DFT results

Calculations on an O atom (bonded to 3 Ga; 3.46 Å from the defect) at interstitial H (charge -1; as a hydroxyl; nearest metals Ga at 2.4 Å, Ga at 2.6 Å, Ga at 2.7 Å, Ga at 2.8 Å and Ga at 2.9 Å) in Ga2O3 in the amorphous phase with r2SCAN meta-GGA (remark: not checked against measurements; a learned potential made the glass; metals trap two of the electrons, and in HSE06 such forms are almost never as stable as charge +1; includes a lasting rearrangement of the glass; without the cell's charged background, about 0.2 eV higher per unit of positive charge; with the core hole its sign may differ) yield an initial-state O 1s binding-energy shift (relative to its element's mean in the defect-free film) of -0.05 eV and an initial-state O 1s binding-energy shift (relative to the same atom without the defect) of -0.27 eV.
With r2SCAN meta-GGA, we obtain for an O atom (bonded to 3 In and 1 Zn; 2.91 Å from the defect) at interstitial H (charge +1; as a hydroxyl; nearest metals Zn at 2.4 Å, Zn at 2.5 Å, Ga at 2.6 Å, In at 2.7 Å and In at 2.8 Å) in amorphous In-Ga-Zn oxide (In:Ga:Zn = 4:2:3) (remark: not checked against measurements; a learned potential made the glass; without the cell's charged background, about 0.2 eV higher per unit of positive charge; with the core hole its sign may differ) an initial-state O 1s binding-energy shift (relative to its element's mean in the defect-free film) of -0.08 eV and an initial-state O 1s binding-energy shift (relative to the same atom without the defect) of 0.13 eV.